According to a mean-field microkinetic model on RPBE//rev-vdW-DF2 (worse than guessing on published processes), thermal ALD of NiAl on Al/Ni-terminated NiAl(110) from Ni(acac)2, then Al(N(CH3)2)3, then H2 (doses: 10 Pa for 2 s then 100 Pa for 10 s then 100 Pa for 10 s, with 5 s purges, acac: acetylacetonate) (remark: this model missed its lab check; the model has no sink for the precursor's carbon, so any that stays limits growth; saturation is unsure, as dense layers rebuild the surface; no growth of NiAl, with solid C favoured; that may be false, as this functional puts deposition too far uphill) has a net Al gain per ALD cycle at a substrate temperature of 200 °C of 0.00 atoms/nm² and a net Ni gain per ALD cycle at a substrate temperature of 200 °C of 0.00 atoms/nm². According to a mean-field microkinetic model on RPBE//rev-vdW-DF2 (worse than guessing on published processes), thermal ALD of CuAl on Al/Cu-terminated η2-CuAl(001) (axes b < c < a) from [CuI]3, then AlH(CH3)2 (doses: 10 Pa for 2 s then 100 Pa for 10 s, with 5 s purges) (remark: this model missed its lab check; growth may be false or begin too cold, as the functionals may put it too far downhill; growth from the precursor alone may be false; the cycles deposit an excess of the co-reactant's metal, off the film's composition; the amount may depend on the film's assumed reach; the co-reactant alone keeps depositing its own metal) has a net Al gain per ALD cycle at a substrate temperature of 100 °C of 60 atoms/nm² and a net Cu gain per ALD cycle at a substrate temperature of 100 °C of 29 atoms/nm². At the level of a mean-field microkinetic model on optB88-vdW//rev-vdW-DF2 (worse than guessing on published processes), thermal ALD of Ni2Al3 on Al-terminated Ni2Al3(10-11) from Ni(CH2CHCH2)Cp, then AlCl3, then H2 (doses: 10 Pa for 2 s then 100 Pa for 10 s then 100 Pa for 10 s, with 5 s purges) (remark: this model missed its lab check; growth from the precursor alone may be false; the model has no sink for the precursor's carbon, so any that stays limits growth; no growth of Ni2Al3, with solid C favoured; that may be false, as this functional puts deposition too far uphill) shows a net Al gain per ALD cycle at a substrate temperature of 100 °C of 0.00 atoms/nm², a net Ni gain per ALD cycle at a substrate temperature of 100 °C of 0.00 atoms/nm², a net Al gain per ALD cycle at a substrate temperature of 200 °C of 0.00 atoms/nm² and a net Ni gain per ALD cycle at a substrate temperature of 200 °C of 0.00 atoms/nm².